Simulation summary

Formula  Symmetry  System  Method  Remark  Result
bare Ru(0001)  -  band of the in-plane vibration of H bonded to three Ru (the higher in wavenumber of 2 such; one mode per cell) at the reacting site before the step NMe2* + H* → HNMe2 (earlier: HNMe2 dissociates at a bond to H), 1.0 nm² cell  r²SCAN+rVV10  such values missed their lab check in r2SCAN+rVV10  harmonic vibrational wavenumber ν̃ 874 cm-1; harmonic wavenumber after deuteration (H → D) 618 cm-1
silicon  -  nitrogen on a lattice site neighboring a monovacancy, charge +1, C3v symmetry, local vibrational mode: the only one, 2-fold degenerate  r2SCAN meta-GGA  -  ω_harm 671 cm-1; harmonic vibrational frequency (64-site supercell, single k-point) 665 cm-1; harmonic vibrational frequency with the defect's ¹⁴N replaced by ¹⁵N 653 cm-1
amorphous SiO2 with 4.1 OH per nm²  -  band of the bend of OH bonded to Si (mixed with the antisymmetric N-C stretch of CH3 bonded to N; the highest in wavenumber of 3 such; one mode per cell) at the reacting site after the step O-H* + SiMe2(NMe2)2 → O-SiMe(NMe2)2* + CH4, 1.5 nm² cell  r²SCAN+rVV10  such values missed their lab check in r2SCAN+rVV10; one small patch, and a learned potential made the glass; the product may have lower forms  harmonic vibrational wavenumber ν̃ 1196 cm-1
hydroxylated monoclinic HfO2(-111) with terminal and bridging OH densities of 2.3 and 2.3 nm⁻² respectively  -  gain peak (mostly the O-H stretch of hydrogen-bonded OH bonded to two Hf) in the infrared difference spectrum (after less before, reacting groups only, field normal to the surface, 20 cm-1 line width) of the step O-H* + SiMe2(NMe2)2 → O-SiMe2(NMe2)* + HNMe2, A_cell = 1.3 nm²  r²SCAN+rVV10  such values missed their lab check in r2SCAN+rVV10; the product may have lower forms  harmonic vibrational wavenumber ν̃ 3552 cm-1
gaseous YCl3⁻  -  doublet, anion of: yttrium trichloride  ωB97X-D3(BJ)  -  harmonic frequency 1 of 6 (lowest to highest) 59 cm-1; harmonic frequency 2 of 6 (lowest to highest) 74 cm-1; harmonic frequency 3 of 6 (lowest to highest) 76 cm-1; harmonic frequency 4 of 6 (lowest to highest) 294 cm-1; harmonic frequency 5 of 6 (lowest to highest) 327 cm-1; harmonic frequency 6 of 6 (lowest to highest) 328 cm-1
gaseous OsBr2  -  name: osmium dibromide  ωB97X-D3(BJ)  -  harmonic frequency 1 of 4 (lowest to highest) 48 cm-1; harmonic frequency 2 of 4 (lowest to highest) 48 cm-1; harmonic frequency 3 of 4 (lowest to highest) 251 cm-1; harmonic frequency 4 of 4 (lowest to highest) 307 cm-1
β-Si3N4(0001) with surface densities of 6.0 nm⁻² for NH2 and 6.0 nm⁻² for NH  -  band of the bend of NH bonded to two Si (the lower in wavenumber of 2 such; one mode per cell) at the reacting site before the step N-H* + SiMe2(NMe2)2 → N-SiMe2(NMe2)* + HNMe2, A_cell = 1.5 nm²  DFT (PBEsol)  such values missed their lab check in r2SCAN+rVV10; less sure, as it couples to atoms that were held  harmonic vibrational wavenumber ν̃ 838 cm-1
a-Al2O3 with 7.2 surface OH sites per nm²  -  band of the O-H stretch of OH bonded to two Al (the highest in wavenumber of 3 such; one mode per cell), A_cell = 1.1 nm²  DFT (PBEsol)  such values missed their lab check in r2SCAN+rVV10; one small patch, and a learned potential made the glass  harmonic vibrational wavenumber ν̃ 3770 cm-1
gaseous ZrOCl⁻  -  singlet, anion of: chlorooxozirconium  ωB97X-D3(BJ)  -  harmonic frequency 1 of 3 (lowest to highest) 155 cm-1; harmonic frequency 2 of 3 (lowest to highest) 330 cm-1; harmonic frequency 3 of 3 (lowest to highest) 935 cm-1
bixbyite In2O3  Ia-3  C on O's site next to W on In's site, charge +3, C1 symmetry, local vibrational mode: the highest of 2 found about its light atoms, mainly a stretch of W-C  PBEsol at r²SCAN's lattice  its lab check passed, but had no case like this  ω_harm 897 cm-1
zinc blende Si0.5Ge0.5  -  fluorine in an interstitial position neighboring hydrogen in an interstitial position, an ordered alloy, charge 0, C3v symmetry, local vibrational mode: the 3rd highest of 5, a bend or wag of H across its bonds to Ge and Si, 2-fold degenerate  r2SCAN meta-GGA  -  ω_harm 476 cm-1; harmonic vibrational frequency (64-site supercell, single k-point) 475 cm-1
wurtzite GaN  P63mc  O on N's site, charge +1, C3v symmetry, local vibrational mode: the 2nd highest of 2, in a phonon gap  PBEsol at r²SCAN's lattice  its lab check passed, but had no case like this  ω_harm 412 cm-1
saturated AlN(10-10) with one Al–NH2 bond per topmost Al and one N–H bond per topmost N  -  band of the N-C stretch of CH3 bonded to N (mixed with the C-C stretch of CH3 bonded to C; the 2nd highest in wavenumber of 3 such; one mode per cell) at the reacting site after the step N-H* + Hf(NEtMe)4 → N-Hf(NEtMe)3* + HNEtMe, A_cell = 0.9 nm²  DFT (PBEsol)  the product may have lower forms  harmonic vibrational wavenumber ν̃ 1051 cm-1
gaseous IrHCl2⁻  -  doublet, anion of: dichlorohydridoiridium  ωB97X-D3(BJ)  -  harmonic frequency 1 of 6 (lowest to highest) 97 cm-1; harmonic frequency 2 of 6 (lowest to highest) 120 cm-1; harmonic frequency 3 of 6 (lowest to highest) 333 cm-1; harmonic frequency 4 of 6 (lowest to highest) 334 cm-1; harmonic frequency 5 of 6 (lowest to highest) 504 cm-1; harmonic frequency 6 of 6 (lowest to highest) 2440 cm-1
zinc-blende InP  F-43m  N on P's site next to a vacancy of P, charge +3, Cs symmetry, local vibrational mode: the 2nd highest of 3  HSE06 at r²SCAN's lattice  -  harmonic vibrational frequency (64-site supercell, single k-point) 436 cm-1
gaseous SeCl3  -  name: selenium trichloride  ωB97X-D3(BJ)  -  harmonic frequency 1 of 6 (lowest to highest) 107 cm-1; harmonic frequency 2 of 6 (lowest to highest) 140 cm-1; harmonic frequency 3 of 6 (lowest to highest) 182 cm-1; harmonic frequency 4 of 6 (lowest to highest) 282 cm-1; harmonic frequency 5 of 6 (lowest to highest) 330 cm-1; harmonic frequency 6 of 6 (lowest to highest) 450 cm-1
otherwise H-covered Ge(001)-2×1, with its top layer of Si  -  band of the antisymmetric stretch of H bonded to two Si (one mode per cell) at the reacting site after the step Cl* + H* → HCl(g) (with both atoms from the first of two neighbouring top atoms that aren't dimerised (SiH-Cl and SiH-H); each site atom also has an outer H), A_cell = 2.6 nm²  DFT (PBEsol)  the product may have lower forms  harmonic vibrational wavenumber ν̃ 1602 cm-1
monoclinic ZrO2  P21/c  Sc on Zr's site next to interstitial H, charge 0, C1 symmetry, local vibrational mode: the 3rd highest of 3, a bend or wag of H across its bond to O  RPBE at r²SCAN's lattice  may lie within the host's longitudinal optical band  ω_harm 806 cm-1
gaseous SbOBr  -  name: bromooxoantimony  ωB97X-D3(BJ)  -  harmonic frequency 1 of 3 (lowest to highest) 182 cm-1; harmonic frequency 2 of 3 (lowest to highest) 270 cm-1; harmonic frequency 3 of 3 (lowest to highest) 931 cm-1
4H-SiC(0001), with one OH on each top Si atom  -  band of the O-H stretch of hydrogen-bonded OH bonded to Si (one mode per cell) at the reacting site after the step O-H* + SiMe3(NMe2) → O-SiMe3* + HNMe2, 1.0 nm² cell  r²SCAN+rVV10  an idealized termination; the product may have lower forms  harmonic vibrational wavenumber ν̃ 3739 cm-1; harmonic wavenumber after deuteration (H → D) 2721 cm-1
magnesium oxide  -  nitrogen dopant on an oxygen site neighboring a sodium dopant on a magnesium site, charge +3, C1 symmetry, local vibrational mode: the 3rd highest of 3, mainly a stretch of Mg-N  HSE06 at r²SCAN's lattice  its lab check passed, but had no case like this; may lie within the host's longitudinal optical band  ω_harm 734 cm-1
beta-gallium oxide  C2/m, #12  tin dopant on a gallium site neighboring hydrogen in an interstitial position, charge 0, at a 6-fold site of Ga, Cs symmetry, local vibrational mode: the highest of 3, an asymmetric Ga-H-Ga stretch  RPBE at r²SCAN's lattice  -  ω_harm 1641 cm-1
gaseous CHClBr⁻  -  singlet, anion of: bromochloromethyl radical  ωB97X-D3(BJ)  -  harmonic frequency 1 of 6 (lowest to highest) 195 cm-1; harmonic frequency 2 of 6 (lowest to highest) 452 cm-1; harmonic frequency 3 of 6 (lowest to highest) 546 cm-1; harmonic frequency 4 of 6 (lowest to highest) 1017 cm-1; harmonic frequency 5 of 6 (lowest to highest) 1204 cm-1; harmonic frequency 6 of 6 (lowest to highest) 2996 cm-1